DFT results

Within r2SCAN+DMFT at 600 K with a fixed double counting, paramagnetic, trigonal NaFe12As6 [P-31m, trigonal] (double counting: fixed, kelvin: 600) is found to have a paramagnet's gap by DMFT of 0.0 eV.